DFT results

RPBE run on fcc Rh Σ3 (33-1)/(1 1 13) [1-10] asymmetric tilt grain boundary (remark: the same calculation in r2SCAN missed its lab check) finished: grain-boundary energy, γ_GB = 0.987 J/m²
DFT (PBEsol) run on Σ9 (221) twin boundary in B20 CoSi (remark: not checked against measurements) finished: grain-boundary energy, γ_GB = 1.254 J/m²